{"formula": "C2 Li1 N3", "sg": "Cmcm", "xc": "r2SCAN", "remark": "doubtful", "mean electron effective mass [electron masses]": 1.06}
{"formula": "C4H5I3O3", "sg": "P-1", "case": "at a pressure of 6 GPa", "xc": "rVV10", "mean electron effective mass [electron masses]": 0.81}
{"formula": "LaLuO3", "sg": "R-3c", "xc": "PBEsol", "mean electron effective mass [electron masses]": 0.60}
{"formula": "I2 O3 S2 Sn1", "sg": "P3_121", "xc": "TM", "mean electron effective mass [electron masses]": 2.18}
{"formula": "C26H18Se2", "sg": "P-1", "case": "at a pressure of 4 GPa", "xc": "HSE06+D3", "remark": "doubtful", "mean electron effective mass [electron masses]": 4.61}
{"formula": "Ge2 In2 O7", "sg": "C2/m", "case": "at a pressure of 9 GPa", "xc": "mTASK", "mean electron effective mass [electron masses]": 0.30}
{"formula": "C18H10Cl2O2S2", "sg": "P-1", "case": "-2.4% uniaxial strain along [100]", "xc": "TASK", "remark": "doubtful", "mean electron effective mass [electron masses]": 7.41}
{"formula": "In1 K2 O4 Sc1", "sg": "P-6m2", "case": "+2% biaxial strain in (0001), no Poisson relaxation", "xc": "r2SCAN", "mean electron effective mass [electron masses]": 0.49}